Simulation summary

- amorphous HfO2 with 6.7 OH/nm², HfCl4 adsorbed on a full inhibitor layer of octylphosphonic acid (bound by OctPO3H2 + OH* → PC8H17O3* + H* + H2O; 5.0 per nm²), 1.19 nm² surface unit cell, gas-phase pressure of 10 Pa: transition-state theory on optB88-vdW//r²SCAN+rVV10 (remark: not checked against measurements; one patch of a glass that a learned potential made; the reference layer relaxed to a lower form; with estimated vibrations) log₁₀ of the equilibrium fractional surface coverage of the undissociated molecule at 250 °C, reactions excluded -8.7
- bare TiN(100), reaction AlHMe2 → C2H6Al* + H* (by C-H scission, on the surface's metal atoms; AlHMe2 = hydridodimethylaluminium) at a full inhibitor layer of butanethiol (bound by BuSH → C4H9S* + ½ H2; 5.6 per nm²), 1.78 nm² cell: r²SCAN+rVV10 (remark: not checked against measurements; an unconfirmed saddle; its electronic state is in doubt; other bonds change too; the inhibitors move aside, over an unknown barrier; the reference layer relaxed to a lower form) activation barrier relative to the adsorbed state 2.04 eV
- clean (111) facet of Cu, reaction C6H9* + H2 → BuCCH + H* at a full inhibitor layer of 1-hexyne (bound by BuCCH → C6H9* + ½ H2; 6.1 per nm²), in-plane cell area 1.48 nm²: RPBE//r²SCAN+rVV10 (remark: r2SCAN+rVV10 missed its lab check on layers' densities and losses) ΔE_rxn (separated reactants → adsorbed products) 0.34 eV, E(separated products) − E(separated reactants) -0.51 eV, ΔE_rxn (separated reactants → separated products, surface annealed) -0.77 eV, energy of desorption of the volatile product -0.84 eV
- hydroxylated α-cristobalite SiO2(101) (4.9 single silanols/nm²), reaction O-H* + Mo(PhEt)2 → O-Mo(PhEt)(PhEt·H)* (Mo(PhEt)2 = bis(ethylbenzene)molybdenum), in-plane cell area 1.63 nm²: ωB97M-V//r²SCAN+rVV10 (remark: not checked against measurements) ΔE_rxn (separated reactants → adsorbed products) -0.63 eV